Relaxed structures from a DFT study of the aqueous equilibrium [Ru(C2O4)(H2O)4] + C2O4²⁻ ⇌ [Ru(C2O4)2(H2O)2]²⁻ + 2 H2O; ligand, in any protonation state: oxalate

They can include metastable forms and fragments. Learned potentials proposed many of the starting structures.

A dissolved species (4 C, 4 H, 10 O and 1 Ru atoms, charge -2, singlet), relaxed in B3LYP-D4 in a continuum of water:
19
pbc="F F F"
Ru 0.095 0.214 0.024
O -1.8 1.042 -0.372
C -2.767 0.511 0.274
O -3.954 0.866 0.205
C -2.373 -0.681 1.207
O -1.128 -0.975 1.222
O -3.251 -1.265 1.86
O 1.916 -0.773 0.405
C 2.194 -1.725 -0.402
O 3.221 -2.421 -0.36
C 1.123 -1.998 -1.508
O 0.092 -1.241 -1.471
O 1.314 -2.902 -2.337
O 1.262 1.496 -1.286
O 0.188 1.667 1.636
H 2.199 1.239 -1.299
H 1.262 2.429 -1.018
H -0.567 2.279 1.61
H 0.974 2.237 1.608

A dissolved species (4 C, 6 H, 11 O and 1 Ru atoms, charge -2, singlet), relaxed in B3LYP-D4 in a continuum of water:
22
pbc="F F F"
Ru -0.044 -0.294 -0.366
O 1.398 0.125 -1.811
C 2.355 -0.723 -1.876
O 3.319 -0.651 -2.652
C 2.249 -1.933 -0.888
O 1.217 -1.938 -0.132
O 3.133 -2.803 -0.893
O 1.225 0.696 0.994
C 0.934 1.498 1.942
O 1.773 2.028 2.699
C -0.553 1.83 2.161
O -1.199 1.079 2.942
O -1.018 2.816 1.527
O -1.184 -1.396 -1.837
O -1.264 1.449 -0.815
O -1.473 -0.942 1.14
H -1.259 2.094 -0.066
H -1.788 -2.046 -1.441
H -1.491 -0.321 1.908
H -2.383 -0.955 0.8
H -1.75 -0.832 -2.389
H -2.198 1.22 -0.947

A dissolved species (4 C, 8 H, 12 O and 1 Ru atoms, charge -2, singlet), relaxed in B3LYP-D4 in a continuum of water:
25
pbc="F F F"
Ru -0.477 0.05 0.087
O 0.368 1.96 -0.172
C 1.262 2.558 0.516
O 1.649 3.724 0.301
C 1.901 1.782 1.681
O 2.922 1.094 1.416
O 1.344 1.882 2.809
O -0.349 -0.035 -2.015
C -0.033 -1.008 -2.778
O -0.037 -0.952 -4.024
C 0.385 -2.331 -2.113
O 1.609 -2.477 -1.854
O -0.533 -3.162 -1.862
O -2.365 1.017 -0.237
O 1.383 -0.967 0.436
O -0.721 0.237 2.227
O -1.497 -1.846 0.296
H -2.243 1.938 -0.525
H -2.92 1.077 0.559
H 1.692 -1.473 -0.349
H 2.107 -0.349 0.684
H -1.6 0.568 2.472
H -0.076 0.887 2.604
H -1.312 -2.437 -0.476
H -2.461 -1.737 0.315

A dissolved species (4 C, 4 H, 10 O and 1 Ru atoms, charge -2, singlet), relaxed in B3LYP-D4 in a continuum of water:
19
pbc="F F F"
Ru 0.228 -0.044 -0.188
O -0.233 3.816 1.093
C 0.091 2.65 0.817
O -0.618 1.833 0.133
C 1.458 2.087 1.325
O 1.709 0.879 0.991
O 2.203 2.811 2.005
O -1.38 -0.909 -1.233
C -2.224 -1.532 -0.501
O -3.225 -2.136 -0.918
C -1.932 -1.496 1.035
O -0.878 -0.856 1.378
O -2.706 -2.064 1.821
O 1.307 0.784 -1.89
O 1.215 -1.952 -0.495
H 2.076 0.25 -2.148
H 0.763 0.84 -2.692
H 1.54 -2.348 0.331
H 0.607 -2.614 -0.865

A dissolved species (4 C, 6 H, 11 O and 1 Ru atoms, charge -2, singlet), relaxed in B3LYP-D4 in a continuum of water:
22
pbc="F F F"
Ru 0.311 0.302 -0.161
O 2.294 0.936 0.018
C 2.518 2.136 -0.368
O 3.624 2.696 -0.345
C 1.268 2.911 -0.899
O 0.17 2.256 -0.876
O 1.396 4.078 -1.3
O -3.981 -2.604 0.439
C -2.77 -2.301 0.494
O -1.783 -3.097 0.512
C -2.344 -0.823 0.573
O -1.716 -0.386 -0.447
O -2.526 -0.2 1.645
O 0.733 -0.371 -2.158
O -0.161 1.035 1.798
O 0.572 -1.72 0.616
H 1.264 -2.209 0.144
H 1.686 -0.412 -2.34
H 0.377 0.622 2.492
H -1.089 0.709 1.948
H 0.404 -1.268 -2.335
H -0.249 -2.287 0.549

A dissolved species (4 C, 4 H, 10 O and 1 Ru atoms, charge -2, singlet), relaxed in B3LYP-D4 in a continuum of water:
19
pbc="F F F"
Ru 0.15 -0.184 -0.024
O -1.031 -0.81 -1.652
C -1.354 0.115 -2.473
O -2.034 -0.044 -3.499
C -0.831 1.544 -2.109
O -0.151 1.619 -1.028
O -1.092 2.501 -2.854
O -1.819 1.053 3.346
C -1.044 0.739 2.428
O -1.401 0.262 1.296
C 0.497 0.923 2.621
O 1.217 0.582 1.621
O 0.928 1.376 3.693
O 1.845 -0.578 -1.326
O 0.372 -2.113 0.951
H 0.835 -2.773 0.411
H 2.455 -1.248 -0.978
H 1.561 -0.921 -2.19
H 0.898 -2.044 1.767

A dissolved species (4 C, 4 H, 10 O and 1 Ru atoms, charge -2, singlet), relaxed in B3LYP-D4 in a continuum of water:
19
pbc="F F F"
Ru 0.041 -0.202 -0.095
O -0.194 -1.051 1.816
C -1.22 -0.645 2.463
O -1.557 -1.039 3.591
C -2.082 0.439 1.736
O -1.665 0.787 0.578
O -3.09 0.898 2.297
O 1.232 1.41 0.469
C 1.56 2.21 -0.474
O 2.278 3.213 -0.34
C 0.982 1.858 -1.884
O 0.244 0.814 -1.927
O 1.253 2.583 -2.855
O -1.224 -1.837 -0.779
O 1.838 -1.272 -0.699
H 1.692 -1.858 -1.461
H -1.487 -1.752 -1.71
H -0.79 -2.705 -0.721
H 2.19 -1.851 -0.004

A dissolved species with 12 outer waters (4 C, 28 H, 22 O and 1 Ru atoms, charge -2, singlet), relaxed in B3LYP-D4 in a continuum of water:
55
pbc="F F F"
Ru 0.554 0.087 -0.067
O -1.329 0.972 0.193
C -2.083 0.42 1.058
O -3.283 0.709 1.232
C -1.401 -0.68 1.918
O -0.207 -0.97 1.561
O -1.998 -1.196 2.875
O 2.312 -1.026 -0.33
C 2.209 -2.029 -1.109
O 3.144 -2.803 -1.392
C 0.794 -2.261 -1.726
O -0.098 -1.419 -1.351
O 0.61 -3.201 -2.507
O 1.267 1.234 -1.764
O 1.339 1.616 1.25
H 2.145 0.935 -2.054
H 1.371 2.179 -1.48
H 1.353 2.469 0.758
H 2.272 1.373 1.46
O 5.63 -2.173 -0.342
H 5.845 -1.295 -0.69
H 4.735 -2.369 -0.707
O -2.353 -0.556 -2.786
H -1.648 -0.924 -2.211
H -2.965 -0.058 -2.199
O -1.578 3.222 -1.355
H -1.397 2.786 -2.22
H -1.636 2.457 -0.737
O -0.854 1.648 -3.581
H -1.422 0.863 -3.395
H -0.032 1.453 -3.084
O -5.61 -0.797 1.458
H -4.777 -0.288 1.342
H -6.316 -0.146 1.328
O 1.885 -1.182 3.407
H 1.114 -1.174 2.801
H 2.571 -0.689 2.916
O 1.005 3.63 -0.59
H 0.049 3.656 -0.859
H 1.38 4.5 -0.791
O 3.641 0.261 1.659
H 3.453 -0.301 0.874
H 4.591 0.446 1.648
O -4.156 1.134 -1.402
H -3.764 1.977 -1.681
H -3.923 1.073 -0.448
O 3.313 -5.069 -2.974
H 4.241 -5.308 -2.836
H 3.183 -4.259 -2.429
O -0.172 1.825 3.591
H -0.092 0.959 4.019
H 0.354 1.734 2.766
O -4.531 -1.206 4.051
H -5.103 -1.097 3.264
H -3.63 -1.145 3.667

A dissolved species with 12 outer waters (4 C, 28 H, 22 O and 1 Ru atoms, charge -2, singlet), relaxed in B3LYP-D4 in a continuum of water:
55
pbc="F F F"
Ru 0.111 0.145 -0.271
O -1.825 0.805 -0.716
C -2.73 0.473 0.119
O -3.904 0.889 0.098
C -2.273 -0.541 1.21
O -1.027 -0.825 1.184
O -3.091 -1.017 2.012
O 1.975 -0.716 0.188
C 2.262 -1.795 -0.435
O 3.334 -2.415 -0.343
C 1.137 -2.318 -1.372
O 0.102 -1.587 -1.45
O 1.299 -3.394 -1.986
O 1.158 1.185 -1.844
O 0.161 1.873 1
H 1.921 1.737 -1.51
H 0.575 1.807 -2.307
H 0.175 2.722 0.487
H 0.905 1.923 1.651
O 2.173 1.989 2.834
H 2.94 1.636 2.321
H 2.408 2.905 3.046
O 3.923 0.874 1.076
H 3.205 0.254 0.781
H 4.705 0.281 1.124
O -1.903 3.153 -2.11
H -1.864 2.256 -1.703
H -2.808 3.444 -1.862
O -6.273 0.886 1.602
H -6.268 -0.022 1.971
H -5.425 0.917 1.112
O -0.737 -4.249 -3.637
H -0.01 -3.94 -3.044
H -0.407 -5.076 -4.018
O 3.267 2.583 -0.941
H 3.618 2.024 -0.203
H 2.989 3.41 -0.517
O 0.022 4.154 -0.473
H -0.684 3.871 -1.112
H 0.818 4.265 -1.014
O -5.723 -1.774 2.375
H -4.783 -1.522 2.227
H -5.771 -2.016 3.312
O 3.344 -5.232 -2.065
H 4.076 -4.946 -1.5
H 2.67 -4.519 -1.97
O 0.254 -3.176 1.849
H -0.261 -2.357 1.671
H -0.355 -3.745 2.342
O 5.589 -1.35 0.853
H 4.776 -1.763 0.47
H 5.751 -1.833 1.677
O -4.527 3.306 -1.119
H -4.671 3.919 -0.382
H -4.324 2.441 -0.69
